bare Cu(111) surface, ordered monolayer of the carboxylic acid C9H18O2 (R-COOH → RCOO* + ½ H2, R = octyl), 4.55 molecules per nm², 1 per cell; optB88-vdW on rev-vdW-DF2 geometries (remark: not checked against measurements; noisy by about 0.05 eV); surface work function prior to functionalisation: 5.09 eV